DFT (r2SCAN) run on monoclinic InAl7N8 (Cm, monoclinic), Sc atom occupying an Al lattice site, an ordered alloy, on the 2a site with 4 N neighbours at a mean 1.91 Å finished: Q_Bader(Sc), q = 0 = 1.89 e